HSE06 on r²SCAN+rVV10 geometries predicts that a vacuum-separated ZrO₂ (1̄01) slab containing 8 cation layers and constructed from the monoclinic structure (space group P21/c) (ε_xx = ε_yy = -3%, clean slab) (remark: not checked against measurements; the k-mesh can miss a band edge) has an ionisation energy (mean of both faces) of 7.29 eV, an E_ea averaged over the two sides of 2.08 eV and a calculated electronic band gap (counting any surface states) of 5.22 eV.
HSE06 on r²SCAN+rVV10 geometries predicts that a free-standing (101) film of 3 cation layers cut from tetragonal (P42/nmc) HfO2 (indexed on a 3.6 × 3.6 × 5.2 Å cell, with 4 H2O taken up on each face per 45 Å² cell) (remark: this method missed its lab check; it may have no barrier to the lower form; sensitive to the arrangement of H; only metastable; the k-mesh can miss a band edge) has a bulk-referenced ionization potential (average of the two surfaces) of 6.44 eV.
r²SCAN+rVV10 gives a vacuum-separated Hf₀.₅Zr₀.₅O₂ (1̄11) slab containing 5 cation layers and constructed from the monoclinic structure (space group P21/c) (alternating planes of hafnium and zirconium, uptake of 1 NH₃ per 44 Å² cell on each face) (remark: not checked against measurements; sensitive to the arrangement of H; the k-mesh can miss a band edge) an ionisation energy (mean of both faces) of 5.46 eV, an E_ea averaged over the two sides of 1.30 eV and a calculated electronic band gap (counting any surface states) of 4.16 eV.